Computed values

crystal  system  method  remark  reaction barrier with respect to the adsorbed reactant [eV]  transition-state energy relative to the separated reactants [eV]  E_TS − E_products(ads) [eV]
amorphous SiO2 with 4.1 OH per nm²  etch step (*O)3Si(OH) + HF(g) + HF(g) → (*O)2SiF(OH) + *OH + HF(g) (HF breaking the Si-O back bond, with a second HF as the proton's relay), at a site where one Si atom starts bonded to O at 1.59, O at 1.61, O at 1.64, O at 1.65 Å, 1.45 nm² cell  rev-vdW-DF2//r²SCAN+rVV10  r2SCAN+rVV10 missed its lab check on barriers; one patch of a glass that a learned potential made; one site of one small amorphous model; the saddle covers only part of the step; the surface is metastable, as it has a lower form  1.15  -0.09  0.28